DFT results

With DFT-LDA, we obtain for orthorhombic bismuth nickelate (space group Pnma) an electronic density of states near the Fermi level (within about 0.4 eV) of 0.465 states/eV per atom.
Calculations on antiperovskite Ca3PbO (space group Pm-3m) (uniaxial [110] strain of -1%) with DFT (PBEsol) (remark: without LO-TO splitting) yield a highest-frequency Γ mode without LO–TO splitting of 294 cm-1.
Calculations on WMo3N4 (space group Imm2) (-2.4% uniaxial strain along [001]) with DFT-LDA yield a longest Mo bond length in the first coordination shell of 2.184 angstrom and a mean ε_trans of 0.580 %.
With r2SCAN meta-GGA, we obtain for HgZn3S4 (space group P3m1) an electron band mass of 0.15 m_0.
With DFT-LDA, we obtain for SnGeS2 (space group Pmn21) a harmonic average of the effective mass of holes over crystal directions of 0.307 m_0.
Calculations on B2 CoAl (space group Pm-3m) (-0.5% biaxial strain in the (001) plane) with DFT (PBE) yield a mean atomic volume of 12 Å3/atom.
Calculations on tetragonal LiH2N (at a pressure of 2 GPa) with DFT (PBEsol) yield a calculated VBM–CBM gap of 3.5 eV.
With PW91, we obtain for TlInTe5 (space group C2) (remark: doubtful: the gap is so narrow that the bands may be inverted) an electron band mass of 0.17 m_0.
Calculations on BaSrHf2O6 (space group Fm-3m) (biaxially strained by -3.6% in the (001) plane) with GW (G0W0 from PBE) yield a calculated VBM–CBM gap of 5.1 eV.
With SevenNet-l3i5 (machine-learned potential), we obtain for K3B2Nb3O12 (space group P31m) (+0.8% biaxial strain in the (0001) plane) an E_strained − E_unstrained of 1.707 meV per atom and an average in-plane stress (σ_xx + σ_yy)/2 (tensile > 0) of 2.423 GPa.
Calculations on a sheet of TaVS2Se2 (on the lattice of TaNbS2Se2) with DFT (PBEsol) yield a magnetic moment of 0.2 μB per atom.
With r2SCAN meta-GGA, we obtain for ZrMoMn2Ru4 (space group R-3m) (biaxially strained by +1.5% in the (0001) plane) an electronic density of states near the Fermi level (within about 0.2 eV) of 0.643 states/eV per atom, a spin polarization near E_F of 68.07 % and a maximum spin magnetic moment on a single atom of 3.775 Bohr magnetons.